DFT results

At the r2SCAN+rVV10 level, Rb2 Se3 Ti1 (space group P-1) shows a Vzz(Ti) of 4.66 ×10²¹ V/m², a (Vxx − Vyy)/Vzz at the Ti site of 0.33, a Ti quadrupolar coupling constant CQ (absolute value) of 27.8 MHz and a max. NQR freq. (Ti) of 5.90 MHz.
According to DFT-r2SCAN, Pd3 Pt4 V1 (space group C2/m) has a shear modulus μ of 87.4 GPa, an elastic modulus (E) of 233 GPa, a Poisson coefficient of 0.33, a mass density of 16.2 g/cm3, a bulk modulus of 229 GPa and an A^U of 0.75.